Calculated properties

compound, symmetry, system, theory, remark, result
Σ29 (423)[11-2] symmetric tilt grain boundary in diamond-cubic Si, -, -, DFT (r2SCAN), "from thin grains and few k-points, so it can be tenths of an eV off", computed E_gap 1.16 eV
AlN, P63mc, "ordered alloy with Mn on 1 of 8 Al sites, wurtzite structure, neutral Al7MnN8 cell of symmetry P3m1, in tension along [0001], other stresses relaxed", DFT (r2SCAN), on a k-mesh that may miss the band edges, computed HOMO–LUMO gap under 12.5% tensile strain (zero if the dopant introduces carriers) 0.00 eV; computed HOMO–LUMO gap under 15% tensile strain (zero if the dopant introduces carriers) 0.00 eV; computed HOMO–LUMO gap under 16.2% tensile strain (zero if the dopant introduces carriers) 0.00 eV; computed HOMO–LUMO gap under 16.7% tensile strain (zero if the dopant introduces carriers) 0.00 eV; computed HOMO–LUMO gap under 17.5% tensile strain (zero if the dopant introduces carriers) 0.00 eV